Calculated properties

At the PET-OMAD-S (machine-learned potential) level, ordered Ge₀.₅Si₀.₅O₂ (P2) (uniaxial [001] strain of -1.5%) shows an energy difference ΔE with respect to the unstrained lattice of 0.493 meV per atom and a σ (uniaxial, tension positive) of -0.830 GPa.

At the GGA-PBE level, YGa₃O₆ (yttrium gallium oxide) (R3) (-2% equibiaxial strain in (0001)) shows an energy difference ΔE with respect to the unstrained lattice of 10.65 meV per atom and a half-trace of the in-plane stress tensor (compression negative) of -7.850 GPa.

At the GGA-PBE level, Zr₂GeSiO₈ (I4̄) (uniaxial [100] strain of +1.6%) shows an energy difference ΔE with respect to the unstrained lattice of 2.167 meV per atom and a σ (uniaxial, tension positive) of 4.386 GPa.

According to GGA-PBEsol, Pd4Se3S5 (R3) (+1% biaxial strain in the (10-10) plane) has an energy difference ΔE with respect to the unstrained lattice of 1.062 meV per atom and a half-trace of the in-plane stress tensor (compression negative) of 1.076 GPa.